When an O atom (bonded to 2 In, 1 Ga and 1 Zn; 3.40 Å from the defect) at an O vacancy (charge 0; the missing O was bonded to 2 In and 1 Ga; nearest metals Ga at 1.9 Å, In at 1.9 Å, In at 2.4 Å, Zn at 3.3 Å and Zn at 3.4 Å) in low-density non-crystalline InGaZnO₄ (mass density 4.75 g/cm³) is calculated with r²SCAN (remark: such values missed their lab check; a learned potential made the glass; the structure isn't a minimum in HSE06), the nuclear quadrupole coupling constant C_Q of ¹⁷O is 1.16 MHz and the asymmetry ηQ of the quadrupole coupling tensor is 0.48.